Computed values

a polar o-phase (Pca21) HfO2 (001) film with 6 layers of metal ions and vacuum on both sides (polar axis c, with 1 H2O taken up on each face and 1 × (H⁺ taken off on the positive face and H⁺ added on the negative face) per 26 Å² cell) was studied in LDA on r²SCAN+rVV10 geometries (remark: not checked against measurements), where its surface energy γ (mean of both faces, relative to the crystal and free H2O at 0 K) equals 0.66 J m-2, its total energy referenced to the bulk monoclinic (P21/c) crystal and isolated H2O molecules at T = 0 K equals 229.3 meV per cation and its parent bulk phase energy with the monoclinic (P21/c) bulk set to zero equals 48.6 meV per cation.
an antipolar Pbca ZrO2 (011) slab in vacuum (8 cation layers) (indexed on a 10.1 × 5.3 × 5.1 Å cell, with 3 H2O taken up on each face per 74 Å² cell) was studied in r²SCAN on r²SCAN+rVV10 geometries (remark: the same calculation in r2SCAN+rVV10 missed its lab check), where its surface energy γ (mean of both faces, relative to the crystal and free H2O at 0 K) equals 0.51 J m-2 and its ΔE per adsorbed H2O with respect to the clean film (negative when adsorption is favored) equals -1.841 eV.
The (10-11) surface of Al5W in P6322 (outer planes as cut: W/Al/W/Al at depths of 0.0/0.3/0.6/0.9 Å) was studied in rev-vdW-DF2 (remark: not checked against measurements), where its surface energy γ (at mid-range chemical potentials) equals 2.87 J m-2, its surface energy γ (Al-poor limit) equals 2.77 J m-2 and its surface energy γ (Al-rich limit) equals 2.97 J m-2.
Within PBEsol on r²SCAN+rVV10 geometries, a free-standing (100)-oriented anatase TiO2 film (I41/amd, 9 cation layers thick) (bare) (remark: not checked against measurements) is found to have a surface energy γ (mean of both faces) of 0.71 J m-2 and a size of the vacuum-level shift from one face to the other of 0.01 eV.